Calculated properties

formula & space group & theory & shear modulus [GPa] & Young's modulus [GPa] & Poisson ratio & density [g/cm³] & hydrostatic bulk modulus [GPa] & universal anisotropy index & lab value \\
\hline
V$_{4}$O$_{3}$F$_{9}$ & #1 & r2SCAN+U & 44.5 & 87.7 & -0.02 & 3.49 & 22.0 & 3.2 & - \\
Ti$_{6}$P$_{2}$N & #12 & r²SCAN & 97.3 & 245 & 0.26 & 4.85 & 170 & 0.25 & - \\
C16H15NO & P1 & r2SCAN+rVV10 & 4.4 & 11.7 & 0.33 & 1.34 & 10.4 & 3.9 & - \\
SrCaAg$_{2}$As$_{2}$ & #164 & r²SCAN & 34.0 & 85.4 & 0.26 & 5.79 & 53.9 & 0.55 & - \\
PtAuBi$_{2}$ & #164 & r2SCAN+rVV10 & 21.8 & 60.9 & 0.40 & 14 & 99.5 & 0.80 & - \\
CaSnIrO6 & P-31c & r²SCAN & 50.0 & 130 & 0.30 & 6.21 & 92.2 & 0.80 & - \\
Ti$_{2}$MnPtSb$_{2}$ & #160 & r²SCAN & 58.8 & 150 & 0.27 & 8.48 & 109 & 0.09 & - \\
Ti$_{3}$NbSb & #2 & r²SCAN & 52.6 & 138 & 0.31 & 6.61 & 123 & 1.2 & - \\
Hf$_{3}$B$_{4}$ & #71 & r²SCAN & 203 & 468 & 0.15 & 11.8 & 222 & 0.13 & - \\
monoclinic WRb₂Br₆ & C2/m, no. 12 & r2SCAN+U+rVV10 & 5.9 & 15.9 & 0.35 & 4.83 & 17.7 & 6.2 & - \\
Zr$_{6}$CoAl$_{2}$ & #189 & r²SCAN & 57.8 & 148 & 0.28 & 6.04 & 110 & 0.00 & density 6.08 g/cm³ (β1-K2UF6 type, X-ray density, X-ray powder diffraction) \\
LaYCo2Si2 & P4mm & r²SCAN & 44.3 & 110 & 0.24 & 5.89 & 65.9 & 1.9 & - \\
ZrMn$_{6}$Si$_{6}$ & #191 & r²SCAN & 132 & 315 & 0.20 & 5.80 & 173 & 0.11 & - \\
Zr$_{2}$GaC MAX phase & - & r²SCAN & 94.7 & 231 & 0.22 & 6.45 & 136 & 0.05 & - \\
Sc$_{5}$VN$_{6}$ & #12 & r²SCAN & 154 & 372 & 0.21 & 4.56 & 212 & 0.15 & - \\
AuZnSb & F-43m & r²SCAN & 12.7 & 36.3 & 0.43 & 9.80 & 88.3 & 0.79 & - \\
AuGeP & #5 & r²SCAN & 47.6 & 121 & 0.28 & 8.32 & 77.2 & 2.4 & - \\
Sr$_{11}$Mg$_{2}$Si$_{10}$ & #12 & r²SCAN & 33.8 & 80.7 & 0.19 & 3.33 & 43.6 & 0.11 & - \\
CrNbS5 & P21/m & r2SCAN+rVV10 & 29.5 & 72.0 & 0.22 & 3.86 & 38.1 & 1.6 & - \\
SrAuScSe$_{3}$ & #11 & r²SCAN & 20.2 & 53.8 & 0.33 & 6.48 & 51.6 & 3.5 & - \\
La$_{3}$Tl$_{5}$ & #63 & r²SCAN & 21.9 & 57.7 & 0.32 & 9.90 & 53.4 & 0.13 & - \\
beta-strontium cyanamide & - & r²SCAN & 13.0 & 36.4 & 0.40 & 3.08 & 59.4 & 8.7 & - \\
strontium selenate & #63 & r²SCAN & 21.8 & 57.3 & 0.32 & 4.03 & 51.7 & 4.7 & SrSeO4 (orthorhombic): density 4.25 g/cm³ (298 K) \\
Ba$_{2}$Mg$_{5}$Ag$_{5}$ & #47 & r²SCAN & 18.4 & 48.3 & 0.31 & 5.20 & 42.2 & 0.49 & - \\
Y2Bi4S9 & P-3c1 & r2SCAN+rVV10 & 20.8 & 56.6 & 0.36 & 5.45 & 68.7 & 0.32 & - \\
VIr$_{7}$ & #225 & r²SCAN & 239 & 586 & 0.23 & 20.6 & 356 & 0.25 & - \\
ordered Sr$_{2.5}$Ca$_{2.5}$Sb$_{3}$ & #38 & r2SCAN+rVV10 & 26.4 & 64.2 & 0.21 & 4.29 & 36.2 & 0.34 & - \\
alpha-cadmium sulphate & - & r²SCAN & 29.2 & 76.7 & 0.31 & 4.71 & 62.9 & 0.63 & density 4.69 g/cm³ (293 K) \\
CrTi$_{3}$Te$_{8}$ & #166 & r2SCAN+rVV10 & 13.2 & 34.3 & 0.30 & 6.03 & 26.8 & 2.0 & - \\
BaLaNi$_{2}$ & #38 & r²SCAN & 12.5 & 31.6 & 0.27 & 5.95 & 21.5 & 0.61 & - \\
Tl2CeI6 & R-3 & r2SCAN+rVV10 & 4.1 & 11.1 & 0.35 & 5.61 & 12.2 & 1.5 & - \\
PbSb2O6-type strontium metaantimonate & - & r²SCAN & 50.2 & 129 & 0.29 & 5.42 & 90.4 & 1.1 & - \\